{"formula": "CoPd₄Ni₂Cu", "sg": "P4mm", "xc": "r²SCAN", "computed electronic band gap [eV]": 0.0}
{"formula": "Ti₅Rh₃", "sg": "P4/mmm", "xc": "r²SCAN", "computed electronic band gap [eV]": 0.0}
{"formula": "PdS₂O₅", "sg": "C2/c", "xc": "HSE", "computed electronic band gap [eV]": 2.4}
{"formula": "CaCu₂SiSe₃Te", "sg": "Cm", "case": "Cm order with 54% unlike pairs", "xc": "rMS-RPBEl", "computed electronic band gap [eV]": 1.5}